Calculated properties

Cs1 F7 Lu1 Y1 [Amm2, #38] was studied in r2SCAN+D3(BJ), where its lowest optical phonon frequency at Γ (imaginary shown as negative) equals 52.16 1/cm, its mean electronic dielectric constant ε∞ equals 2.231 and its directionally averaged long-wavelength refractive index equals 1.494.

Within LDA, Br6 Sb1 Tl1 [C2/m, #12] (remark: doubtful) is found to have a mh* (harmonic average over directions) of 1.278 m0.

O2 Sc2 Se1 [P-3m1, #164] was studied in HSE, where its E_form equals -3.16 eV atom⁻¹.

LiY2AuO2Te2 [P-4m2] (+2.4% uniaxial strain along [100]) was studied in OFR2, where its total energy per atom referenced to zero strain equals 3.743 meV per atom and its uniaxial stress (+ tensile, − compressive) equals 2.755 GPa.

Mo1 N1 V1 [P31m, #157] (keeping the TiMoN lattice) was studied in HISS, where its density of states N(E) averaged over approximately EF ± 0.2 eV equals 0.490 states/eV per atom.

Al1 Ga4 Sb6 Sc1 [P3m1, #156] was studied in GGA-PBEsol (remark: doubtful), where its electron band mass equals 0.37 m0.

Co1 Rh1 Ta1 [P6_3/mmc, #194] ((0001) plane strained biaxially by +3%) was studied in PBEsol+SOC, where its density of states N(E) averaged over approximately EF ± 0.2 eV equals 0.987 states/eV per atom.

Within LDA, Mg1 Pb2 Se4 Zn1 [P-42m, #111] is found to have a mh* (harmonic average over directions) of 0.462 m0.